Calculated properties

rev-vdW-DF2//r2SCAN+rVV10 gives the reaction O-H* + Ru(EtCp)(dmpd) → O-Ru(EtCp)* + Hdmpd (Ru(EtCp)(dmpd) = (2,4-dimethylpentadienyl)(ethylcyclopentadienyl)ruthenium) at a full inhibitor layer of acetic acid (bound by AcOH + OH* → C2H3O2* + H2O; 3.4 per nm²) on a-SiO₂ with a surface OH coverage of 4.1 per nm² (supercell area of 1.45 nm²) (remark: not checked against measurements; from a constrained structure, not a true saddle; one patch of a glass that a learned potential made; the slab has a lower form) a transition-state energy (relative to the separated reactants) of 1.11 eV and a shift of the transition-state energy by the inhibitor (inhibited less uninhibited surface, each at its best site) of 1.62 eV.